H₉KMg₃Rb₂ (P6₃/mmc, no. 194) / r2SCAN / mean energy to give off all its H2 1.15 eV per molecule / mass that it can give off as H2 3.11 %
H₈Mg₃Rb₂ (C2/m, no. 12) / r2SCAN / mean energy to give off all its H2 1.04 eV per molecule / mass that it can give off as H2 3.20 %
FeH₆Sr₂ (Fm3̄m, no. 225) / r2SCAN / mean energy to give off all its H2 1.74 eV per molecule / mass that it can give off as H2 2.55 %
Cs₂H₆Si (Fm3̄m, no. 225) / r2SCAN / mean energy to give off all its H2 0.74 eV per molecule / mass that it can give off as H2 2.02 %
Ca2FeH6 (Fm-3m) / r2SCAN / mean energy to give off all its H2 1.82 eV per molecule / mass that it can give off as H2 4.26 %
BaH₄Mg (Cmcm, no. 63) / r2SCAN / mean energy to give off all its H2 1.45 eV per molecule / mass that it can give off as H2 2.43 %